Simulation summary

A neutral P-on-Ga antisite (site 1 of 4) in Ga4AsPSb2 [Pm] (32-atom cell, from the pure elements) was studied in PBE, where its ΔE<sub>f</sub> equals 1.83 eV.